{"formula": "Sr2ZnSn2OS6", "sg": "P-421m", "xc": "LAK", "cell parameter a [Å]": 9.778, "c-axis lattice parameter [Å]": 6.433, "expt.": "a = 9.664, c = 6.33 Å (tetragonal)"}
{"formula": "Ba6BiB3S12", "sg": "P2_1/c, #14", "xc": "r²SCAN-L", "cell parameter a [Å]": 12.954, "unit-cell parameter b [Å]": 21.153, "c-axis lattice parameter [Å]": 8.457, "angle between the a and c axes [degrees]": 101.83}